Computed values

According to r2SCAN, the Vac_O-Vac_O associate in β-gallium sesquioxide (C2/m, no. 12) (O site (3 × Ga, 1.84–1.94 Å), q = 0) (remark: such values missed their lab check, which had only other elements) has an initial-state Ga 2p core-level binding-energy shift relative to the perfect crystal, averaged over 4 atoms 2.2 Å from the defect center of 0.14 eV and an initial-state Ga 2p core-level binding-energy shift relative to the perfect crystal, averaged over 2 atoms 2.5 Å from the defect center of 0.38 eV.

At the r2SCAN level, Sb_Ga in CuAu-I ordered In0.5Ga0.5As (P-4m2, no. 115) (alternating In and Ga (001) planes (real alloy largely random), charge state +2) (remark: such values missed their lab check, which had only other elements; one k-point can split like atoms by about 0.3 eV) shows an initial-state Ga 2p core-level binding-energy shift relative to the perfect crystal, averaged over 4 atoms 4.2 Å from the defect center of 0.48 eV, an initial-state In 3d core-level binding-energy shift relative to the perfect crystal, averaged over 4 atoms 4.2 Å from the defect center of 0.48 eV and an initial-state In 3d core-level binding-energy shift relative to the perfect crystal, averaged over 3 atoms 4.3 Å from the defect center of 0.48 eV.

At the r2SCAN level, the As_Ga-H_i associate in zinc-blende gallium monoarsenide (in the q = -1 charge state) (remark: such values missed their lab check, which had only other elements; one k-point can split like atoms by about 0.3 eV) shows an initial-state Ga 2p core-level binding-energy shift relative to the perfect crystal, averaged over 3 atoms 3.1 Å from the defect center of -0.25 eV, an initial-state Ga 2p core-level binding-energy shift relative to the perfect crystal, averaged over 4 atoms 4.3 Å from the defect center of -0.24 eV and an initial-state Ga 2p core-level binding-energy shift relative to the perfect crystal, averaged over 3 atoms 5.2 Å from the defect center of -0.37 eV.

According to r2SCAN, the F_N-P_N associate in wurtzite gallium mononitride (in the q = 0 charge state) (remark: such values missed their lab check, which had only other elements) has an initial-state ΔBE(Ga 2p) vs. defect-free crystal (single atom at r = 3.8 Å from defect center) of 0.08 eV and an initial-state ΔBE(Ga 2p) vs. defect-free crystal (single atom at r = 4.2 Å from defect center) of 0.10 eV.

According to r2SCAN, the Al_Ga-Sn_In associate in indium gallium zinc oxide (P2/m, no. 10) (row-ordered Ga/Zn, charge state +1, at the In site coordinated by 6 O (2.17–2.23 Å)) (remark: such values missed their lab check, which had only other elements) has an initial-state ΔBE(Ga 2p) vs. defect-free crystal (single atom at r = 3.7 Å from defect center) of 0.25 eV, an initial-state In 3d core-level binding-energy shift relative to the perfect crystal, averaged over 2 atoms 3.8 Å from the defect center of 0.43 eV, an initial-state ΔBE(Ga 2p) vs. defect-free crystal (single atom at r = 4.1 Å from defect center) of 0.29 eV and an initial-state Zn 2p core-level binding-energy shift relative to the perfect crystal, averaged over 2 atoms 4.8 Å from the defect center of 0.29 eV.